First-principles data

With r2SCAN+rVV10, we obtain for an O atom (bonded to C, and to W of the surface; one of 2 alike) of intact adsorbed tricarbonyl(1,3-cyclohexadiene)ruthenium on clean (110) surface of tungsten (adsorption density 0.88 nm⁻²) (remark: partly dissociated, with a bond stretched by over 18%) an internuclear distance of the oxygen-carbon bond of 1.33 Å, an adsorbate–substrate bond distance d(O–W) of 2.03 Å and a z coordinate relative to the highest non-hydrogen atom of the slab without adsorbate of 2.1 Å.

Calculations on an O atom (bonded to C and Si, and to Hf of the surface; one of 2 alike) of intact adsorbed Si(OEt)4 on fluorinated monoclinic HfO2(-111), with 18.3 F per nm² (coverage 0.76 per nm²) with r2SCAN+rVV10 (remark: the surface is metastable, as it has a lower form; a bond of the surface opens) yield an internuclear distance of the oxygen-carbon bond of 1.47 Å, an internuclear distance of the oxygen-silicon bond of 1.66 Å, an adsorbate–substrate bond distance d(O–Hf) of 2.28 Å and a z coordinate relative to the highest non-hydrogen atom of the slab without adsorbate of 1.8 Å.

With r2SCAN+rVV10, we obtain for an O atom (in CO; bonded to C; one of 2 alike) of the adsorbed product of the step W(CO)5* → W(CO)4* + CO* (earlier: W(CO)6 dissociates at its bond to CO) on clean (111) surface of aluminum (adsorption density 0.91 nm⁻²) (remark: the product may have lower forms) an internuclear distance of the oxygen-carbon bond of 1.14 Å and a z coordinate relative to the highest non-hydrogen atom of the slab without adsorbate of 3.2 Å.

With r2SCAN+rVV10, we obtain for an O atom (in C9H21O3Ti; bonded to C and Ti; accepting an H bond from O; one of 3 alike) of the adsorbed product of the step O-H* + Ti(OiPr)4 → O-Ti(OiPr)3* + iPrOH on hydroxylated β-Ga2O3(010) at a terminal OH coverage of 5.8 nm⁻² and a bridging OH coverage of 5.8 nm⁻² (adsorption density 0.73 nm⁻²) (remark: the product may have lower forms) an internuclear distance of the oxygen-carbon bond of 1.45 Å, an internuclear distance of the oxygen-titanium bond of 1.95 Å, a hydrogen-bond distance to the H of the donor O–H group of 2.07 Å and a z coordinate relative to the highest non-hydrogen atom of the slab without adsorbate of -0.1 Å.

With r2SCAN+rVV10, we obtain for an O atom (bonded to C and Al, and to Si of the surface) of intact adsorbed AlMe2(OiPr) on bare α-quartz SiO2(0001), closed by siloxane bridges (coverage 0.70 per nm²) an internuclear distance of the oxygen-carbon bond of 1.45 Å, an internuclear distance of the oxygen-aluminum bond of 1.81 Å, an adsorbate–substrate bond distance d(O–Si) of 1.87 Å and a z coordinate relative to the highest non-hydrogen atom of the slab without adsorbate of 1.5 Å.

With r2SCAN+rVV10, we obtain for an O atom (in C2H3O2; bonded to C, and to Y of the surface) of reacted acetic acid (split into C2H3O2 (on Y) and H (on O)) on Y2O3(111) (bixbyite, fluorinated, bridging F at 3.1 nm⁻²) (adsorption density 0.52 nm⁻²) (remark: other products may be lower) an internuclear distance of the oxygen-carbon bond of 1.25 Å, an adsorbate–substrate bond distance d(O–Y) of 2.35 Å and a z coordinate relative to the highest non-hydrogen atom of the slab without adsorbate of 0.9 Å.

With r2SCAN+rVV10, we obtain for an O atom (bonded to C and Si; one of 2 alike) of intact adsorbed Si(OEt)4 on bare β-Si3N4(0001) (coverage 0.67 per nm²) (remark: the surface is metastable, as it has a lower form; partly dissociated, with a bond stretched by over 18%) an internuclear distance of the oxygen-carbon bond of 1.43 Å, an internuclear distance of the oxygen-silicon bond of 1.63 Å and a z coordinate relative to the highest non-hydrogen atom of the slab without adsorbate of 2.5 Å.

With r2SCAN+rVV10, we obtain for an O atom (bonded to C and Si) of intact adsorbed Si(OEt)4 on distorted, bare (100) slab of cubic TaN (adsorption density 0.65 nm⁻²) (remark: the thin slab distorts; the surface is metastable, as it has a lower form) an internuclear distance of the oxygen-carbon bond of 1.43 Å, an internuclear distance of the oxygen-silicon bond of 1.65 Å and a z coordinate relative to the highest non-hydrogen atom of the slab without adsorbate of 3.4 Å.